Crystal, Space group, System, Functional, Remark, Result
InGa3Sb4, P-43m, -, PET-OMat-S (machine-learned potential), -, Poisson's ratio (Hill average) 0.256; Vickers hardness (empirical estimate) 3.736 GPa; longitudinal speed of sound in a polycrystal 3.764 km/s; transverse speed of sound in a polycrystal 2.156 km/s; elastic Debye temperature 225.5 K
WC-type MoN, P-6m2, "(11-20) surface, 5.7 Å film", DFT (PBE), -, surface energy 1.83 J/m2
(001) monoclinic ordered Zr0.5Ti0.5O2 surface, "P2/c, No. 13", 7.7 Å film, DFT-LDA, doubtful: it includes the strain energy of another functional's geometry, surface energy 1.35 J/m2
rock-salt BaTe, Fm-3m, "(110) surface, 9.8 Å film", DFT (PBEsol), -, surface energy 0.55 J/m2
monoclinic Br6Mg2Sn, "C2/m, No. 12", -, PBE+D3(BJ), without LO-TO splitting, top optical phonon 287 cm-1
monoclinic ordered W0.5Mo0.5S2, "C2/m, No. 12", "isolated sheet, 3 layers", PBE+D3(BJ), -, ionization energy 5.22 eV
ZrO2, P42/nmc, "(101) surface, 11.8 Å film", r2SCAN meta-GGA, -, mean distance to the nearest neighbour 2.067 Å; distance between the film's outermost nuclei 10.52 Å; shortest distance between two atoms 2.036 Å
tetragonal CdHg2S4Zn, "P-42m, No. 111", -, DFT (PBEsol), -, longitudinal speed of sound in a polycrystal 3.740 km/s; transverse speed of sound in a polycrystal 1.597 km/s; elastic Debye temperature 186.9 K
trigonal CaGe2, "P-3m1, No. 164", -, PET-OMat-S (machine-learned potential), -, volume 23.7 Å³/atom
(11-20) rhombohedral ordered Mg0.5Zn0.5Se surface, "R3m, No. 160", 12.4 Å film, HSE06@PBE, -, electron affinity 3.65 eV
(100) orthorhombic N2VW surface, "Imm2, No. 44", 5.7 Å film, r2SCAN meta-GGA, -, density of states within about 0.2 eV of the Fermi level 0.647 states/eV per atom
(010) monoclinic O7Sc2SiTi surface, "Cm, No. 8", 4.4 Å film, DFT (PBE), -, mean distance to the nearest neighbour 1.782 Å; distance between the film's outermost nuclei 3.126 Å; shortest distance between two atoms 1.626 Å
CuAu-ordered In0.5Ga0.5Sb, -, "Al_{Ga}, 1 in 8", DFT (PBEsol), -, lattice constant a 4.462 Å; lattice constant c 6.349 Å; mean distance from the doped site to its 4 nearest neighbours 2.690 Å; change in volume per atom 0.173 %
(11-20) hexagonal Li2Pt surface, "P6/mmm, No. 191", 8.3 Å film, r2SCAN meta-GGA, -, density of states within about 0.2 eV of the Fermi level 0.232 states/eV per atom
tetragonal HfO4Sn, "P-4m2, No. 115", "Ta_{Sn}, 1 in 4", r2SCANh, "doubtful: the moment doesn't fit the electron count, so bands are partly filled on this k-mesh", calculated widest gap near the Fermi level 1.887 eV; calculated gap between filled and empty levels 0.000 eV; net spin moment of the cell 0.750 μB; largest spin moment on one atom 0.321 μB
Al4P3As, R3m, "S substituting for P (site 2 of 3), 1 in 12", MACE-MPA-0 (machine-learned potential), -, substitution energy -0.24 eV